First-principles data

Q: What does r2SCAN on r2SCAN+rVV10 geometries give for an F atom (bonded to W, and to Ta of the surface; F-W 2.02 Å, F-surface Ta 2.33 Å) of intact adsorbed WF6 on bare cubic TaN(100), distorted (coverage 0.65 per nm²) (remark: the thin slab distorts; the surface is metastable, as it has a lower form; a lower magnetic state wasn't used; a bond of the surface opens)?
A: The ground-state q_Bader(F) is -0.69 e, the final-state Bader charge of F, including the core-hole charge is -0.02 e and the adsorbate's uptake of Bader electrons in response to core ionisation (overstates the charge transfer) is 0.57.

Task: estimate the r2SCAN on r2SCAN+rVV10 geometries result for a surface F atom (bonded to Si, and to Al of the adsorbate; level with the adsorbate-free surface's top heavy atom) beside intact adsorbed AlEt3 on β-Si3N4(0001) surface with 6.0 F and 6.0 NH per nm² (adsorbed at an areal density of 0.67/nm²) (remark: at best metastable, as a reacted form is lower).
Answer: ground-state q_Bader(F) -0.90 e and final-state Bader charge of F, including the core-hole charge -0.10 e

Task: estimate the r2SCAN on r2SCAN+rVV10 geometries result for an F atom (in C5HCuF6O2; bonded to C; one of 6 alike) of the adsorbed product of the step O-H* + Cu(hfac)2 → O-Cu(hfac)* + Hhfac on α-cristobalite SiO2 (101) with silanol number α_OH = 4.9 nm⁻² (single silanols) (adsorbed at an areal density of 0.61/nm²) (remark: the product may have lower forms).
Answer: ground-state q_Bader(F) -0.65 e, final-state Bader charge of F, including the core-hole charge 0.08 e, adsorbate's uptake of Bader electrons in response to core ionisation (overstates the charge transfer) 0.15 and initial-state F 1s CLS range over like atoms (max − min) 0.14 eV